DFT results

The reaction AlCl3 → AlCl2* + Cl* (dissociative adsorption) on bare wurtzite ZnO(10-10) (periodic cell with a 1.34 nm² cross section) was studied in r²SCAN+rVV10, where its slab HOMO energy vs. vacuum before reaction equals -5.91 eV, its pre-reaction slab LUMO (vs. vacuum) equals -4.68 eV and its transition-state shift in the cell's outward dipole with respect to the surface before the reaction step equals -0.31 e Å.

Within r²SCAN+rVV10, the reaction O-H* + Sn(tBu)(NMe2)3 → O-Sn(tBu)(NMe2)2* + HNMe2 (first ligand exchange) on OH-terminated amorphous InGaZnO$_4$ (6.9 OH nm⁻²) (periodic cell with a 1.16 nm² cross section) (remark: one patch of a glass that a learned potential made) is found to have an energy of the slab's highest occupied state with respect to vacuum after reaction and desorption of any gaseous byproduct of -4.95 eV, an E$_{LUMO}$ of the reacted slab vs. vacuum (any gas-phase product removed) of -3.10 eV and a post-step minus pre-step surface dipole moment per cell (outward positive, any released gas excluded) of 0.56 e Å.

Within r²SCAN+rVV10, a neutral Sb atom on N's site in 2×2 Al-adatom reconstruction of clean AlN(0001) (periodic cell with a 1.00 nm² cross section) (remark: includes a rearrangement of the surface; its k-points omit Γ, so the gap may be too wide) is found to have a highest occupied level of the slab (with Sb in the sixth atomic layer, relative to vacuum) of -4.45 eV and a lowest unoccupied level of the slab (with Sb in the sixth atomic layer, relative to vacuum) of -3.00 eV.

Within r²SCAN+rVV10, the reaction N-H* + N-InMe2* → (N)2InMe* + CH4 (later ligand exchange; following N-H* + InMe3 → N-InMe2* + CH4; the grafted In is bonded to one N and two NH2 of the surface) on β-Si$_3$N$_4$(0001) with respective NH$_2$ and NH surface densities of 6.0 and 6.0 nm⁻² (periodic cell with a 1.50 nm² cross section) is found to have an energy of the slab's highest occupied state with respect to vacuum after reaction and desorption of any gaseous byproduct of -4.31 eV, an E$_{LUMO}$ of the reacted slab vs. vacuum (any gas-phase product removed) of -0.79 eV and a post-step minus pre-step surface dipole moment per cell (outward positive, any released gas excluded) of 0.27 e Å.